Q³ α-cristobalite SiO2(101) surface (4.9 SiOH nm⁻²), band of the O-H stretch of OH bonded to Si and Sn (one mode per cell) at the reacting site before the step Sn-O-H* + HfCl4 → Sn-O-HfCl3* + HCl (earlier: SnCl4 binds at O-H and loses Cl as HCl, then H2O replaces the grafted group's Cl with OH, releasing HCl (three times)), A_cell = 1.6 nm²; rev-vdW-DF2 (remark: such values missed their lab check in r2SCAN+rVV10); vibrational frequency in the harmonic approximation: 3591 cm-1